According to HSE06+SOC, strontium yttrium gold telluride (SrYAuTe3) (space group P21/m, no. 11) has a undoped carriers of each sign (600 K) of 1.1e+16 per cm³ and a undoped carriers of each sign (900 K) of 2.9e+17 per cm³.